Calculations on tellurium substituting for sulfur (Te<sub>S</sub>) (site 7 of 8) in HfNbSn<sub>2</sub>S<sub>8</sub> (P3m1, No. 156) (substitution level 1/24) with rVV10 (remark: doubtful: the cells may differ in a second way, such as a distortion that only some of them made, so their differences needn't come from the stated change) yield a substitution energy E<sub>sub</sub> of 1.08 eV. With r²SCAN, we obtain for tin substituting for aluminum (Sn<sub>Al</sub>) (site 1 of 3) in GaAl<sub>3</sub>N<sub>2</sub>As<sub>2</sub> (Pm, No. 6) (substitution level 1/12) a near-Fermi-level density of states (DOS, window half-width ≈ 0.4 eV) of 0.088 states/eV per atom.